crystal	system	theory	result
SiO2 with the CAN topology at 445 K and 3 bar	10% SF6, bal. N2, swing to P_low = 0.02 bar	the DFT code (rVV10)	cyclic adsorption capacity 0.211 mmol/g; fraction desorbed 19.4 %
AlPO4 with the CAN topology at 351 K and 8 bar	10% CF4, bal. N2, swing to P_low = 0.02 bar	r2SCAN-D4	cyclic adsorption capacity 0.638 mmol/g
ATS-structured BPO4 at a temperature of 470 K and a pressure of 2 bar	10% SF6, bal. N2, swing to P_low = 0.02 bar	PBE-D4	cyclic adsorption capacity 0.481 mmol/g; fraction desorbed 72.9 %